First-principles data

At the r2SCAN level, a neutral Al-on-Ga antisite (AlGa) (site 2 of 2) in triclinic Ga₄Al₃Sb₇ (space group P1) (28-atom host supercell) shows an average outward relaxation of the first-neighbor shell around the defect of 0.011 Å and a displacement d_max of the most displaced host atom of 0.012 Å.